Simulation summary

According to RPBE, Mn substituting for Cu at the Σ5 (210)[001] symmetric tilt grain boundary in fcc Cu (one Mn atom per 0.14 nm² of boundary, pulled along its normal at 0 K with the lateral lattice held, 30-site bicrystal 3.6 Å across at its narrowest with boundaries 12 Å apart, strain counted from the clean bicrystal's length, tension positive) has a normal stress (at 18% strain) of 14.3 GPa, a normal stress (at 21% strain) of 15.0 GPa and a normal stress (at 22.5% strain) of 15.0 GPa.